According to PBEsol, tetragonal Pt4Ni3Sn (I4/mmm, No. 139) (moments aligned ferromagnetically) has a bulk modulus B of 234 GPa. According to PET-OMat-S (machine-learned potential), trigonal Ga4B2P5Sb (P3m1, No. 156) has a bulk modulus B of 83 GPa. According to MACE-MPA-0 (machine-learned potential), monoclinic La4SbP2Se (P2/m, No. 10) has a bulk modulus B of 64 GPa. At the r²SCAN+D3(BJ) level, tetragonal Ca2NiO3Br (P4/nmm, No. 129) shows a bulk modulus B of 58 GPa. According to r2SCAN, hexagonal Ge3Si3N8 (P-6, No. 174) has a bulk modulus B of 222 GPa. Measurements on CuInTe2 (I-42d) find a bulk modulus of 45.4 GPa (chalcopyrite). According to PET-OMAD-S+D3(BJ) (machine-learned potential), tetragonal copper indium telluride (I-42d, No. 122) has a bulk modulus B of 55 GPa. According to SevenNet-l3i5 (machine-learned potential), Ca2AlO4 (I4/mmm) has a bulk modulus B of 134 GPa. According to PET-OMAD-S (machine-learned potential), monoclinic ZnIn2SnN4 (Pm, No. 6) has a bulk modulus B of 133 GPa.